Task: estimate the hybrid DFT (HSE06) result for GaAl2P2As in P3m1 (at 1 GPa).
Answer: calculated E_gap 2.08 eV

Q: What does GW (G₀W₀@HSE06) give for SrScAgS3 in Cmcm?
A: The calculated E_gap is 2.85 eV.

Q: What does LAK give for SrCa5P3At3 in Cm (at 4.5 GPa)?
A: The calculated E_gap is 2.05 eV.

Q: What does hybrid DFT (HSE06) give for Pb₄CdS₃Se₂ in I4mm?
A: The calculated E_gap is 0.78 eV.